DFT (r2SCAN) run on KZn2BO3Br2 (R32) finished: mean Bader basin volume V_Bader of K = 22.7 Å3, mean Bader basin volume V_Bader of Zn = 11.7 Å3, mean Bader basin volume V_Bader of B = 1.7 Å3, mean Bader basin volume V_Bader of O = 16.8 Å3, mean Bader basin volume V_Bader of Br = 45.8 Å3
DFT (r2SCAN) run on Sn2Ba5As (I4/mcm) finished: mean Bader basin volume V_Bader of Ba = 34.2 Å3, mean Bader basin volume V_Bader of Sn = 49.6 Å3, mean Bader basin volume V_Bader of As = 54.0 Å3
DFT (r2SCAN) run on CsAu2F7 (C2/c) finished: mean Bader basin volume V_Bader of Cs = 35.9 Å3, mean Bader basin volume V_Bader of Au = 18.4 Å3, mean Bader basin volume V_Bader of F = 15.9 Å3
DFT (r2SCAN) run on AlGa2Ti9 (P4/mmm) finished: mean Bader basin volume V_Bader of Ti = 14.2 Å3, mean Bader basin volume V_Bader of Ga = 23.0 Å3, mean Bader basin volume V_Bader of Al = 22.2 Å3
DFT (r2SCAN) run on BaSrPt2Ga4 (Amm2) finished: mean Bader basin volume V_Bader of Ba = 26.9 Å3, mean Bader basin volume V_Bader of Sr = 20.5 Å3, mean Bader basin volume V_Bader of Pt = 26.2 Å3, mean Bader basin volume V_Bader of Ga = 20.7 Å3
DFT (r2SCAN) run on WNi9Ga2 (P4/mmm) finished: mean Bader basin volume V_Bader of W = 13.1 Å3, mean Bader basin volume V_Bader of Ni = 11.0 Å3, mean Bader basin volume V_Bader of Ga = 11.2 Å3
DFT (r2SCAN) run on Sn4AgIr2 (R-3m) finished: mean Bader basin volume V_Bader of Ir = 23.5 Å3, mean Bader basin volume V_Bader of Ag = 21.1 Å3, mean Bader basin volume V_Bader of Sn = 20.6 Å3
DFT (r2SCAN) run on AuWNb2 (Cmmm) finished: mean Bader basin volume V_Bader of Nb = 15.2 Å3, mean Bader basin volume V_Bader of W = 18.5 Å3, mean Bader basin volume V_Bader of Au = 19.7 Å3
DFT (r2SCAN) run on L12 Al3Y finished: mean Bader basin volume V_Bader of Y = 15.6 Å3, mean Bader basin volume V_Bader of Al = 20.3 Å3
DFT (r2SCAN) run on PdNiBa2N (P4/mmm) finished: mean Bader basin volume V_Bader of Ba = 25.5 Å3, mean Bader basin volume V_Bader of Ni = 18.2 Å3, mean Bader basin volume V_Bader of Pd = 31.8 Å3, mean Bader basin volume V_Bader of N = 13.9 Å3
DFT (r2SCAN) run on Rh9MnTa2 (P4/mmm) finished: mean Bader basin volume V_Bader of Ta = 11.9 Å3, mean Bader basin volume V_Bader of Mn = 10.2 Å3, mean Bader basin volume V_Bader of Rh = 15.2 Å3
DFT (r2SCAN) run on CaMoON2 (P1) finished: mean Bader basin volume V_Bader of Ca = 11.8 Å3, mean Bader basin volume V_Bader of Mo = 9.7 Å3, mean Bader basin volume V_Bader of O = 12.6 Å3, mean Bader basin volume V_Bader of N = 13.7 Å3
DFT (r2SCAN) run on NpCu2Na2Se4 (C2/m) finished: mean Bader basin volume V_Bader of Na = 10.3 Å3, mean Bader basin volume V_Bader of Cu = 14.0 Å3, mean Bader basin volume V_Bader of Np = 19.7 Å3, mean Bader basin volume V_Bader of Se = 33.5 Å3
DFT (r2SCAN) run on Y2Zn5Ga (Cmcm) finished: mean Bader basin volume V_Bader of Y = 16.4 Å3, mean Bader basin volume V_Bader of Zn = 18.0 Å3, mean Bader basin volume V_Bader of Ga = 25.3 Å3
r2SCAN+rVV10 run on Sr6PoSe5 (C2/m) finished: mean Bader basin volume V_Bader of Sr = 19.9 Å3, mean Bader basin volume V_Bader of Po = 51.8 Å3, mean Bader basin volume V_Bader of Se = 42.3 Å3
DFT (r2SCAN) run on AgTaZr (P4/nmm) finished: mean Bader basin volume V_Bader of Zr = 16.0 Å3, mean Bader basin volume V_Bader of Ta = 21.1 Å3, mean Bader basin volume V_Bader of Ag = 20.5 Å3
r2SCAN+rVV10 run on TlSmTe2 (R-3m) finished: mean Bader basin volume V_Bader of Tl = 32.0 Å3, mean Bader basin volume V_Bader of Sm = 20.2 Å3, mean Bader basin volume V_Bader of Te = 44.0 Å3
DFT (r2SCAN) run on In13Au9Sr4 (P-6m2) finished: mean Bader basin volume V_Bader of Sr = 20.4 Å3, mean Bader basin volume V_Bader of Au = 28.6 Å3, mean Bader basin volume V_Bader of In = 22.3 Å3
DFT (r2SCAN) run on Ni2ZrHf3 (Fmm2) finished: mean Bader basin volume V_Bader of Hf = 18.1 Å3, mean Bader basin volume V_Bader of Zr = 17.2 Å3, mean Bader basin volume V_Bader of Ni = 17.8 Å3
DFT (r2SCAN) run on ZnIr2Sc2 (C2/c) finished: mean Bader basin volume V_Bader of Sc = 11.0 Å3, mean Bader basin volume V_Bader of Ir = 25.6 Å3, mean Bader basin volume V_Bader of Zn = 15.5 Å3
r2SCAN+rVV10 run on C12H38B4N2O6 (P-1) finished: mean Bader basin volume V_Bader of C = 7.3 Å3, mean Bader basin volume V_Bader of H = 7.3 Å3, mean Bader basin volume V_Bader of B = 3.1 Å3, mean Bader basin volume V_Bader of O = 13.0 Å3, mean Bader basin volume V_Bader of N = 14.5 Å3
DFT (r2SCAN) run on CoFe2B2 (Immm) finished: mean Bader basin volume V_Bader of Fe = 9.2 Å3, mean Bader basin volume V_Bader of Co = 9.8 Å3, mean Bader basin volume V_Bader of B = 7.7 Å3
DFT (r2SCAN) run on GaAgSr (C2/m) finished: mean Bader basin volume V_Bader of Sr = 20.1 Å3, mean Bader basin volume V_Bader of Ag = 28.1 Å3, mean Bader basin volume V_Bader of Ga = 26.0 Å3
r2SCAN+rVV10 run on FeDy6Sb2 (P-62m) finished: mean Bader basin volume V_Bader of Dy = 21.5 Å3, mean Bader basin volume V_Bader of Fe = 31.6 Å3, mean Bader basin volume V_Bader of Sb = 39.0 Å3